DFT results

Rh$_{2}$Ta in I4$_{1}$/amd, no. 141, (001) face, thickness t = 6.0 Å; HSE06 hybrid DFT (remark: doubtful); electron work function: 4.7 eV
Ga2AsSb in Pmn21, Al substituting for Ga (site 3 of 4), 1 in 16; HSE06 hybrid DFT; calculated maximum gap around the Fermi energy: 0.697 eV; calculated HOMO-LUMO energy gap ΔE$_{HL}$: 0.697 eV [measured: undoped GaAs0.5Sb0.5 (alloy, F-43m): band gap = 0.81 eV]
O$_{3}$SrTi in P2$_{1}$/m, no. 11, (010) face, thickness t = 3.8 Å; DFT (PBEsol); γ$_{surf}$: 0.7 J m-2
YVO4 in C2/c, Ag substituting for V, 1 in 4; r²SCAN0; calculated HOMO-LUMO energy gap ΔE$_{HL}$: 2.500 eV
CoNi$_{2}$Te$_{2}$ in Ibam, no. 72, (110) face, thickness t = 10.3 Å; DFT-LDA; electron work function: 4.5 eV
ordered W$_{0.25}$Mo$_{0.75}$C in Pmn2$_{1}$, no. 31, (100) face, thickness t = 4.3 Å; r2SCAN meta-GGA; D(E) averaged from about 0.2 eV below to about 0.2 eV above E$_{F}$: 0.607 states/eV per atom
γ-BrH$_{4}$N in P4/nmm, no. 129, ultrathin sheet, 1L nanosheet; DFT-LDA (remark: doubtful: it includes the strain energy of another functional's geometry); enthalpy of formation: -0.8 eV atom⁻¹
B11 AuTi, cobalt substitutional on titanium, substitution level 1/16; HSE06 hybrid DFT (remark: doubtful: the cells may be in different spin or electronic states, so their differences needn't come from the stated change); energy of substitution: 1.2 eV
ordered Nb$_{2}$CSi$_{0.5}$Ge$_{0.5}$ in P$\bar{6}$m2, no. 187; r2SCAN meta-GGA; a-axis lattice constant: 3.247 Å; cell length c: 12.39 Å; crystal density: 7.284 g cm⁻³; mean nearest-neighbour distance: 2.330 Å; separation of the closest pair of atoms: 2.208 Å
InSnSb in R3m, Cd substituting for In (site 1 of 2), 1 in 8; DFT (PBEsol); D(E) averaged from about 0.4 eV below to about 0.4 eV above E$_{F}$: 0.403 states/eV per atom
Sc5Sb4Te in I4/m; DFT (PBEsol); average volume per atom: 24 Å3/atom
CaIn2Ir4Ge4, (001) film, about 13 Å thick (on the ordered crystal's own axes), with Pb for the outermost Ge; DFT (PBEsol); mean nearest-neighbour distance: 2.544 Å; thickness between the outermost atoms: 13.14 Å; first-neighbor distance from a substitutional site to the film's host atoms: 2.809 Å
BaCa$_{2}$Sn in Cmcm, no. 63, (001) face, thickness t = 4.5 Å; r2SCAN meta-GGA; electron work function: 2.3 eV
CuNbPtRh in I$\bar{4}$m2, no. 119; r²SCAN+D3(BJ)+SOC; calculated energy band gap: 0.0 eV
Zr2TiSi2 in P4/mbm; PET-OMAD-S (machine-learned potential); G$_{H}$: 70.98 GPa; Young's modulus (Voigt–Reuss–Hill average): 180.0 GPa; elastic constant C$_{11}$: 209.5 GPa; elastic constant C$_{12}$: 90.44 GPa; elastic constant C$_{13}$: 97.58 GPa; elastic constant C$_{33}$: 175.2 GPa
ordered GaP$_{0.375}$As$_{0.625}$ in R3m, no. 160, neutral interstitial oxygen, supercell size: 48 atoms; WC; calculated maximum gap around the Fermi energy: 0.814 eV; calculated HOMO-LUMO energy gap ΔE$_{HL}$: 0.814 eV